According to r2SCAN meta-GGA, Cr substituting for Al (Cr_Al) in cubic AlIr in Pm-3m has a Bader charge of Cr of 1.01 e, a magnetic moment of Cr of 3.04 μB, a relaxation volume of 1.4 Å³, a shortest Cr-Ir distance of 2.62 Å and a shortest Cr-Al distance of 2.97 Å.